Simulation summary

Calculations on SiH(CH3)3(ads) → Si(CH3)3(ads) + H(ads) on Mo(110) at a F precoverage of 10.7 nm⁻² (slab cell with a surface area of 1.12 nm²) with optB88-vdW//rev-vdW-DF2 (remark: the same calculation in rev-vdW-DF2 missed its lab check on clean surfaces' barriers; the layer has a lower arrangement that the search missed; the layer rearranges into a higher form than its reference, and a lower one may exist; any barrier to entering the layer is left out) yield an energy of the transition state relative to the gas-phase reactant of -0.98 eV. With optB88-vdW//rev-vdW-DF2, we obtain for the reaction Al(CH3)2Cl* → Al(CH3)2* + Cl* on Al-terminated RuAl(100) precovered with 2.5 Me-amd per nm² (1.61 nm² cell, Me-amd: N,N'-dimethylacetamidinate) (remark: the same calculation in rev-vdW-DF2 missed its lab check on clean surfaces' barriers; the saddle has no imaginary mode on a rigid slab; the layer rearranges into a higher form than its reference, and a lower one may exist; any barrier to entering the layer is left out) an energy of the transition state relative to the gas-phase reactant of -1.17 eV. Calculations on the reaction chd* → cyclo[CH2CHCHCHCHCH]* + H* on Ir(111) precovered with 5.8 CO per nm² (1.03 nm² cell, chd: 1,3-cyclohexadiene) with r2SCAN+rVV10//rev-vdW-DF2 (remark: the same calculation in rev-vdW-DF2 missed its lab check on clean surfaces' barriers; the layer rearranges into a higher form than its reference, and a lower one may exist; any barrier to entering the layer is left out) yield an energy of the transition state relative to the gas-phase reactant of -1.76 eV. Calculations on SiH2I2* → SiHI2* + H* over Si-terminated TaSi2(10-12) in the presence of 7.9 CH3O per nm² (slab cell with a surface area of 1.53 nm²) with optB88-vdW//rev-vdW-DF2 (remark: the same calculation in rev-vdW-DF2 missed its lab check on clean surfaces' barriers; the layer has a lower arrangement that the search missed; the surface itself rearranges; counts from the reactant's rearranged layer; the top may be too high, as its layer is in a higher form than the reactant's; the search may have missed a lower arrangement of the layer; may include a further rebuilding of the surface) yield an energy of the transition state relative to the gas-phase reactant of 0.95 eV. Calculations on the reaction N2H4* → NH2NH* + H* on Ru(0001) precovered with 1.3 dmpd per nm² (1.59 nm² cell, dmpd: 2,4-dimethylpentadienyl) with rev-vdW-DF2 (remark: this method missed its lab check on clean surfaces' barriers; any barrier to entering the layer is left out) yield an energy of the transition state relative to the gas-phase reactant of -0.61 eV. Calculations on the reaction NiCp(NO)* → Ni(Cp)* + NO* on Si-terminated NiSi2(111) precovered with 7.8 Cl per nm² (slab cell with a surface area of 1.15 nm²) with rev-vdW-DF2 (remark: this method missed its lab check on clean surfaces' barriers; the surface itself rearranges; the layer rearranges into a higher form than its reference, and a lower one may exist; any barrier to entering the layer is left out; only an estimate, as no saddle converged) yield an energy of the transition state relative to the gas-phase reactant of 0.71 eV. Calculations on the reaction TiCl4* → TiCl3* + Cl* on Si-terminated C54-TiSi2(111) precovered with 17.6 H per nm² (1.36 nm² cell) with r2SCAN+rVV10//rev-vdW-DF2 (remark: the same calculation in rev-vdW-DF2 missed its lab check on clean surfaces' barriers; the layer has a lower arrangement that the search missed; the barrier may be too high, as the path starts above the reactants' lowest state; the surface itself rearranges; the search may have missed a lower arrangement of the layer; may include a further rebuilding of the surface) yield an energy of the transition state relative to the gas-phase reactant of 0.29 eV. Calculations on the reaction H2O2* → 2 OH* on Rh(111) precovered with 2.5 Me-amd per nm² (1.57 nm² cell, Me-amd: N,N'-dimethylacetamidinate) with r2SCAN+rVV10//rev-vdW-DF2 (remark: the same calculation in rev-vdW-DF2 missed its lab check on clean surfaces' barriers; any barrier to entering the layer is left out; the slab's lower magnetic state isn't used) yield an energy of the transition state relative to the gas-phase reactant of -0.91 eV.